DFT results

* SiOCH model surface of methylated a-SiO₂ (2.8 Si-CH₃/nm², 1.4 OH/nm²), reaction C3H9Si* + H2 → C3H10Si + H* at a full inhibitor layer of (dimethylamino)trimethylsilane (bound by SiMe3(NMe2) + H* → SiC3H9* + C2H7N; 0.7 per nm²), A = 1.45 nm² per cell: r²SCAN+rVV10 (remark: one patch of a glass that a learned potential made; the slab may have a lower form) length of the H-O bond created by the reaction, measured in the product 0.96 Å